Simulation summary

Co2Al9(001) [P21/c]/FeSi(100) [P213] junction
functional: r2SCAN+rVV10
remark: this method failed a lab check: work of separation
interfacial work of separation: 3.93 J/m2